{"compound": "Co4Ni3", "space_group": "Cm", "method": "PET-OMat-S (machine-learned potential)", "bulk modulus [GPa]": 178}
{"compound": "La₉Co₂NiBi₃", "space_group": "P3̄m1, #164", "system": "uniaxial strain ∥ [11̄00]: +1.2%", "method": "PBEsol", "energy relative to the unstrained cell [meV/atom]": 0.724, "uniaxial stress, positive in tension [GPa]": 0.615}
{"compound": "Ga6Al2N5Sb3", "space_group": "R3m", "method": "r2SCAN", "density of states within about 0.4 eV of the Fermi level [states/eV per atom]": 0.155}
{"compound": "ScInAl2O6", "space_group": "P-3m1", "method": "SevenNet-l3i5+D3(BJ) (machine-learned potential)", "volume [Å³/atom]": 10.7}